According to DFT (r2SCAN), zinc-blende HgSe (F-43m) (+3% biaxial strain in the (001) plane) has a lowest optical-branch frequency at the BZ center (negative for an imaginary mode) of 103.6 cm^-1.
At the PET-OMAD-S (machine-learned potential) level, Cd2STe (P3m1) ((0001)-plane biaxial strain: +1.5%, cell clamped out of plane) shows a lowest optical-branch frequency at the BZ center (negative for an imaginary mode) of 33.63 cm^-1.
According to MACE-MPA-0 (machine-learned potential), CoCuAl2 (Fm-3m) has a lowest optical-branch frequency at the BZ center (negative for an imaginary mode) of 135.6 cm^-1.
At the MACE-MPA-0 (machine-learned potential) level, an isolated sheet of WPI (-1.5% in-plane biaxial strain) shows a lowest optical-branch frequency at the BZ center (negative for an imaginary mode) of 106.5 cm^-1.
At the CHGNet 0.3.0 (machine-learned potential) level, zinc-blende AlAs (F-43m) (-1% biaxial strain in the (001) plane) shows a lowest optical-branch frequency at the BZ center (negative for an imaginary mode) of 151.2 cm^-1.
At the PET-OMat-S (machine-learned potential) level, NbW2TiO8 (Cmmm) (remark: doubtful: it relaxed to a cell whose proportions differ from the given one's by over 8%) shows a lowest optical-branch frequency at the BZ center (negative for an imaginary mode) of -221.3 cm^-1.
According to DFT (r2SCAN), delafossite copper(I) chromite (remark: not the ground state) has a lowest optical-branch frequency at the BZ center (negative for an imaginary mode) of 137.9 cm^-1.
At the DFT (PBE) level, chromium(III) tantalate (Cmmm) (-2% biaxial strain parallel to (001)) shows a lowest optical-branch frequency at the BZ center (negative for an imaginary mode) of 16.95 cm^-1.
At the PET-OMat-S (machine-learned potential) level, wurtzite InSb (P63mc) shows a lowest optical-branch frequency at the BZ center (negative for an imaginary mode) of 31.14 cm^-1.
According to PET-OMat-S (machine-learned potential), a sheet of ZrTiSe4 (-1.6% biaxial strain in its plane) has a lowest optical-branch frequency at the BZ center (negative for an imaginary mode) of -61.19 cm^-1.
At the PET-OMat-S (machine-learned potential) level, Pt2PdSi (P21/m) shows a lowest optical-branch frequency at the BZ center (negative for an imaginary mode) of 54.96 cm^-1.
According to DFT (r2SCAN), Cu3TeS3Cl (R3m) (+1.6% biaxial strain in the (0001) plane) has a lowest optical-branch frequency at the BZ center (negative for an imaginary mode) of 54.47 cm^-1.
According to DFT (PBE), Pt2Cu3Al5 (P4/mmm) has a lowest optical-branch frequency at the BZ center (negative for an imaginary mode) of 54.65 cm^-1.
At the PET-MAD-S 1.6 (machine-learned potential) level, BaZrIn6 (P4/mmm) shows a lowest optical-branch frequency at the BZ center (negative for an imaginary mode) of 24.63 cm^-1.
At the PBEsol+D3(BJ) level, Li6O2ClBr (P4/mmm) (uniaxial strain ε = +1.2% along [001]) shows a lowest optical-branch frequency at the BZ center (negative for an imaginary mode) of 125.2 cm^-1.
According to DFT (PBE), TiAgAl2 (P4/mmm) (under 4.5 GPa) has a lowest optical-branch frequency at the BZ center (negative for an imaginary mode) of 154.2 cm^-1.